Computed values

We ran r2SCAN meta-GGA on Mg1 O6 Sn1 Te1 (P-31c, no. 163) (temperature: 300 K) and found that its lattice contribution to the thermal conductivity parallel to a is 11 W/(m K), its lattice thermal conductivity κl in the b direction is 11 W/(m K) and its lattice part of the thermal conductivity along c is 4.4 W/(m K).

When Cu2GaAlSe4 (I-4) (at 600 K) is calculated with r2SCAN meta-GGA, the lattice thermal conductivity (kL) is 3.0 W/(m K), the isotopically pure κph is 3.0 W/(m K), the phonon thermal conductivity κph in grains of size 100 nm is 1.6 W/(m K), the thermal diffusivity due to phonons is 1.6 mm²/s, the constant-volume heat capacity is 1.87 MJ/(m³ K) and the heat-capacity-weighted mean anharmonic linewidth relative to frequency (%) is 4.5.

We ran r2SCAN meta-GGA on B2 Ba1 Be2 O6 (Fddd, no. 70) (temperature: 300 K) and found that its lattice contribution to the thermal conductivity parallel to a is 3.7 W/(m K), its lattice thermal conductivity κl in the b direction is 3.0 W/(m K) and its lattice part of the thermal conductivity along c is 6.2 W/(m K).

When Ge1 Mg1 O4 Zn1 (P4_122, no. 91) (temperature: 600 K) is calculated with r2SCAN meta-GGA, the lattice thermal conductivity (kL) is 7.9 W/(m K), the isotopically pure κph is 8.0 W/(m K), the phonon thermal conductivity κph in grains of size 100 nm is 5.2 W/(m K), the thermal diffusivity due to phonons is 2.1 mm²/s, the constant-volume heat capacity is 3.70 MJ/(m³ K) and the heat-capacity-weighted mean anharmonic linewidth relative to frequency (%) is 2.7.

We ran r2SCAN+rVV10 on Ba2 Ga1 Te5 Y1 (Cmc2_1, no. 36) (temperature: 300 K) and found that its lattice thermal conductivity (kL) is 1.4 W/(m K), its isotopically pure κph is 1.4 W/(m K), its phonon thermal conductivity κph in grains of size 100 nm is 1.1 W/(m K), its thermal diffusivity due to phonons is 1.2 mm²/s, its constant-volume heat capacity is 1.14 MJ/(m³ K) and its heat-capacity-weighted mean anharmonic linewidth relative to frequency (%) is 1.6.

When Er3 F5 O2 (Pnma, no. 62) (temperature: 600 K) is calculated with r2SCAN meta-GGA, the lattice contribution to the thermal conductivity parallel to a is 1.8 W/(m K), the lattice thermal conductivity κl in the b direction is 1.3 W/(m K) and the lattice part of the thermal conductivity along c is 1.4 W/(m K).

We ran r2SCAN+rVV10 on Bi1 Ge1 K1 S4 (P2_1/c, no. 14) (temperature: 300 K) and found that its lattice thermal conductivity (kL) is 0.51 W/(m K), its isotopically pure κph is 0.51 W/(m K), its phonon thermal conductivity κph in grains of size 100 nm is 0.46 W/(m K), its thermal diffusivity due to phonons is 0.35 mm²/s, its constant-volume heat capacity is 1.47 MJ/(m³ K) and its heat-capacity-weighted mean anharmonic linewidth relative to frequency (%) is 7.4.

When ordered CuAlTe0.5S1.5 (C2, no. 5) (temperature: 600 K) is calculated with r2SCAN meta-GGA, the lattice contribution to the thermal conductivity parallel to a is 2.9 W/(m K), the lattice thermal conductivity κl in the b direction is 2.3 W/(m K) and the lattice part of the thermal conductivity along c is 2.7 W/(m K).

When Ca2 O6 Rh1 Sb1 (P2_1/c, no. 14) (temperature: 300 K) is calculated with r2SCAN meta-GGA, the lattice contribution to the thermal conductivity parallel to a is 6.8 W/(m K), the lattice thermal conductivity κl in the b direction is 7.1 W/(m K) and the lattice part of the thermal conductivity along c is 6.3 W/(m K).

When As1 In1 S3 (Pnma, no. 62) (temperature: 300 K) is calculated with r2SCAN+rVV10, the lattice thermal conductivity (kL) is 1.6 W/(m K), the isotopically pure κph is 1.6 W/(m K), the phonon thermal conductivity κph in grains of size 100 nm is 1.3 W/(m K), the thermal diffusivity due to phonons is 0.98 mm²/s, the constant-volume heat capacity is 1.65 MJ/(m³ K) and the heat-capacity-weighted mean anharmonic linewidth relative to frequency (%) is 4.9.

We ran r2SCAN+rVV10 on K1 S2 Y1 (R-3m, no. 166) (temperature: 600 K) and found that its lattice thermal conductivity (kL) is 2.7 W/(m K), its isotopically pure κph is 2.7 W/(m K), its phonon thermal conductivity κph in grains of size 100 nm is 2.3 W/(m K), its thermal diffusivity due to phonons is 1.7 mm²/s, its constant-volume heat capacity is 1.60 MJ/(m³ K) and its heat-capacity-weighted mean anharmonic linewidth relative to frequency (%) is 2.8.

When ordered Hg0.25Cd0.75Te (P-4m2, no. 115) (temperature: 300 K) is calculated with r2SCAN+rVV10, the lattice thermal conductivity (kL) is 1.0 W/(m K), the isotopically pure κph is 1.0 W/(m K), the phonon thermal conductivity κph in grains of size 100 nm is 0.79 W/(m K), the thermal diffusivity due to phonons is 0.89 mm²/s, the constant-volume heat capacity is 1.17 MJ/(m³ K) and the heat-capacity-weighted mean anharmonic linewidth relative to frequency (%) is 4.4.

When RhSeF (C2/m) (at 300 K) is calculated with r2SCAN+rVV10, the lattice contribution to the thermal conductivity parallel to a is 6.6 W/(m K), the lattice thermal conductivity κl in the b direction is 30 W/(m K) and the lattice part of the thermal conductivity along c is 17 W/(m K).

We ran r2SCAN+U on KMnPO3F3 (P21/c) (at 300 K) and found that its lattice contribution to the thermal conductivity parallel to a is 1.6 W/(m K), its lattice thermal conductivity κl in the b direction is 0.69 W/(m K) and its lattice part of the thermal conductivity along c is 1.8 W/(m K).

We ran r2SCAN meta-GGA on Ca1 N2 Zn2 (P-3m1, no. 164) (temperature: 600 K) and found that its lattice contribution to the thermal conductivity parallel to a is 4.9 W/(m K), its lattice thermal conductivity κl in the b direction is 4.9 W/(m K) and its lattice part of the thermal conductivity along c is 3.9 W/(m K).

When CaSnSe3 (R-3) (at 300 K) is calculated with r2SCAN+rVV10, the lattice thermal conductivity (kL) is 2.3 W/(m K), the isotopically pure κph is 2.3 W/(m K), the phonon thermal conductivity κph in grains of size 100 nm is 1.6 W/(m K), the thermal diffusivity due to phonons is 1.6 mm²/s, the constant-volume heat capacity is 1.45 MJ/(m³ K) and the heat-capacity-weighted mean anharmonic linewidth relative to frequency (%) is 2.4.

We ran r2SCAN meta-GGA on MgZrPt2Sb2 (I-42d) (at 300 K) and found that its lattice thermal conductivity (kL) is 7.9 W/(m K), its isotopically pure κph is 8.0 W/(m K), its phonon thermal conductivity κph in grains of size 100 nm is 4.2 W/(m K), its thermal diffusivity due to phonons is 4.3 mm²/s, its constant-volume heat capacity is 1.84 MJ/(m³ K) and its heat-capacity-weighted mean anharmonic linewidth relative to frequency (%) is 0.73.

We ran r2SCAN+U on PrCrO3 (Pnma) (at 300 K) and found that its lattice thermal conductivity (kL) is 7.7 W/(m K), its isotopically pure κph is 7.7 W/(m K), its phonon thermal conductivity κph in grains of size 100 nm is 4.3 W/(m K), its thermal diffusivity due to phonons is 2.8 mm²/s, its constant-volume heat capacity is 2.75 MJ/(m³ K) and its heat-capacity-weighted mean anharmonic linewidth relative to frequency (%) is 1.8.

When S8 Sb3 Ta1 (R-3m, no. 166) (temperature: 300 K) is calculated with r2SCAN+rVV10 (remark: metallic, and in good metals electrons carry most of the heat; the lattice part leaves out scattering by electrons, so may be too high), the lattice thermal conductivity (kL) is 3.5 W/(m K), the isotopically pure κph is 3.5 W/(m K), the phonon thermal conductivity κph in grains of size 100 nm is 2.4 W/(m K), the thermal diffusivity due to phonons is 2.2 mm²/s, the constant-volume heat capacity is 1.62 MJ/(m³ K) and the heat-capacity-weighted mean anharmonic linewidth relative to frequency (%) is 4.0.

We ran r2SCAN+rVV10 on Ba2Zn2Bi2O (P63/mmc) (at 300 K) and found that its lattice contribution to the thermal conductivity parallel to a is 2.8 W/(m K), its lattice thermal conductivity κl in the b direction is 2.8 W/(m K) and its lattice part of the thermal conductivity along c is 2.3 W/(m K).

We ran r2SCAN meta-GGA on Hf1 In1 O6 Sb1 (P-31c, no. 163) (temperature: 600 K) and found that its lattice contribution to the thermal conductivity parallel to a is 4.8 W/(m K), its lattice thermal conductivity κl in the b direction is 4.8 W/(m K) and its lattice part of the thermal conductivity along c is 4.1 W/(m K).

We ran r2SCAN+rVV10 on Ba1 La2 Mn1 Se5 (I4/mcm, no. 140) (temperature: 300 K) and found that its lattice contribution to the thermal conductivity parallel to a is 1.0 W/(m K), its lattice thermal conductivity κl in the b direction is 1.0 W/(m K) and its lattice part of the thermal conductivity along c is 0.85 W/(m K).

We ran r2SCAN meta-GGA on MgGaON (Pca21) (at 600 K) and found that its lattice thermal conductivity (kL) is 23 W/(m K), its isotopically pure κph is 24 W/(m K), its phonon thermal conductivity κph in grains of size 100 nm is 14 W/(m K), its thermal diffusivity due to phonons is 7.3 mm²/s, its constant-volume heat capacity is 3.22 MJ/(m³ K) and its heat-capacity-weighted mean anharmonic linewidth relative to frequency (%) is 1.1.

We ran r2SCAN+rVV10 on niobium(V) oxytriiodide (NbOI3) (C2, no. 5) (temperature: 300 K) and found that its lattice thermal conductivity (kL) is 2.8 W/(m K), its isotopically pure κph is 2.8 W/(m K), its phonon thermal conductivity κph in grains of size 100 nm is 2.4 W/(m K), its thermal diffusivity due to phonons is 2.3 mm²/s, its constant-volume heat capacity is 1.21 MJ/(m³ K) and its heat-capacity-weighted mean anharmonic linewidth relative to frequency (%) is 1.7.